DFT results

Within LDA, a MoSi2-type Au₂Al(100) slab (space group #139) (thickness t = 8.3 Å) is found to have an E_vac − E_F of 4.81 eV.
a K₂CaSn₂S₄(010) slab (space group #12) (thickness t = 4.0 Å) was studied in r²SCAN, where its E_vac − E_CBM equals 3.02 eV.
Within r²SCAN, MgScTa (space group Fmm2) (remark: doubtful: the average over energy may be far from the value at the Fermi level itself, and can even change the other way) is found to have a density of electronic states g(E) within roughly 0.4 eV on either side of the Fermi level of 0.588 states/eV per atom.
TiMo₃Ga₂C₂ (space group #156) was studied in MS1 (remark: doubtful: it includes the strain energy of another functional's geometry), where its formation energy equals -0.30 eV per atom.
Within HSE06, a neutral calcium vacancy (14-fold site) in Ca₅Zn₂Sb (space group #69) (32-atom supercell, referenced to the pure elements) (remark: doubtful: it includes the strain energy of another functional's geometry) is found to have an E_f of 0.73 eV.
Within PBEsol+U, Y₂VO₅ (space group #15) is found to have a highest spin moment of any atom of 0.949 μB.
Within r²SCAN+SOC, a Li₂CaAg₂As₂(101̄1) slab (space group #166) (thickness t = 11.2 Å) is found to have an E_vac − E_CBM of 3.23 eV.
Within PBEsol, a silicon-on-germanium substitution (site 3 of 3) in ZrCo₆Ge₆ (space group #71) (1/12 substitution) is found to have a density of electronic states g(E) within roughly 0.4 eV on either side of the Fermi level of 0.721 states/eV per atom.
Within r²SCAN, a Ni₅Cu₆(001) slab (space group #12) (thickness t = 10.7 Å) is found to have a mean nearest-neighbor separation of 2.430 angstrom, a slab thickness between the outermost nuclei of 10.08 angstrom and a shortest interatomic distance d_min of 2.396 angstrom.
a CaCuAl(100) slab (space group #139) (thickness t = 8.6 Å) was studied in optB86b-vdW (remark: doubtful), where its density of electronic states g(E) within roughly 0.2 eV on either side of the Fermi level equals 0.493 states/eV per atom.
Within EAM (force field), the (110) surface of Ag2Cu7 (space group Immm) (8.4 Å film) is found to have a surface energy per unit area of 1.12 J/m².
The (110) surface of NbRu2RhAl2 (space group P4mm) (4.3 Å film) was studied in r²SCAN, where its mean nearest-neighbor separation equals 2.537 angstrom, its slab thickness between the outermost nuclei equals 2.327 angstrom and its shortest interatomic distance d_min equals 2.533 angstrom.
Within PBEsol, the (0001) surface of MgNi2Cu3 (space group R-3m) (18.8 Å film) is found to have a theoretical band gap of 0.00 eV.
Within PBEsol, a neutral Co vacancy (next to 10 Co and 2 Ti) in TiCo8 (space group I4/mmm) (27-atom cell, Ti-rich) (remark: doubtful) is found to have an E_f of 1.80 eV.
CaPd₂Au₄ (space group #139) was studied in LDA, where its theoretical band gap equals 0.00 eV.
a CdGa₂HfO₆(112̄0) slab (space group #164) (thickness t = 5.1 Å) was studied in r²SCAN, where its VBM depth below vacuum equals 6.03 eV.
Neutral indium on the calcium site in Ca₂Au₃InAl₄ (space group #115) (supercell size: 30 atoms) was studied in HSE06, where its density of electronic states g(E) within roughly 0.4 eV on either side of the Fermi level equals 0.347 states/eV per atom.
Within PBEsol, LiAg₃Cl₄ (space group #121) is found to have a formation energy of -0.77 eV per atom.
An arsenic-on-germanium substitution (4-fold site) in Ti₄Pt₃NiGe₄ (space group #115) (1/16 substitution) was studied in PET-OMat-S+D3(BJ) (machine-learned potential), where its substitution energy equals 0.16 eV.
A neutral Cl vacancy (3-fold site) in Y2NCl3 (space group Pbcn) (24-atom cell, from the pure elements) was studied in r²SCAN+rVV10, where its E_f equals 4.78 eV.
A neutral nitrogen vacancy (site 1 of 3) in Ti₆N₅ (space group #12) (supercell size: 33 atoms) was studied in LDA, where its density of electronic states g(E) within roughly 0.4 eV on either side of the Fermi level equals 0.432 states/eV per atom.
Cd3HgZnS5 (space group R3m) was studied in PBEsol, where its theoretical band gap equals 0.54 eV.
Within LDA, a rhodium-on-zinc substitution in IGZO (InGaZnO₄) (space group #160) (1/7 substitution) (remark: doubtful: the moment doesn't fit the electron count, so bands are partly filled on this k-mesh) is found to have a total magnetization of the cell of 1.223 μB and a highest spin moment of any atom of 0.905 μB.
BaPb₂S₃ (space group #164) was studied in MACE-MPA-0 (machine-learned potential), where its bulk modulus K equals 44 GPa.
The (010) face of lithium metaplumbate (Li₂PbO₃) (space group #15) (thickness t = 13.9 Å) was studied in r²SCAN, where its surface energy per unit area equals 1.48 J/m².
Within HISS, CaTiF₅ (space group #15) is found to have a theoretical energy gap between occupied and unoccupied states of 4.887 eV and a highest spin moment of any atom of 0.769 μB.
Sc₄ZnC₂Bi (space group #187) was studied in PBEsol, where its mean atomic volume equals 17.6 Å^3/atom.
Within PBEsol, Rb₂PdBr₄Cl₂ (space group #139) is found to have a bulk modulus K of 14 GPa.
The (110) surface of Ga3PAs2 (space group C2221) (10.6 Å film) was studied in PBEsol, where its VBM depth below vacuum equals 5.06 eV.
a La₅IrGa₂(100) slab (space group #55) (thickness t = 11.9 Å) was studied in HSE06 (remark: doubtful: it includes the strain energy of another functional's geometry), where its surface energy per unit area equals 0.71 J/m².
Within HSEsol, a Ga₅N₂PAs₂(112̄0) slab (space group #160) (thickness t = 3.6 Å) is found to have a theoretical lowest direct bandgap of 2.836 eV.
Within HISS+SOC, a film, in (010) orientation, of CsRbTlBi (thickness: approx. 9 Å, indexing: ordered cell, substitution: K for outermost Rb) is found to have a theoretical band gap of 0.00 eV.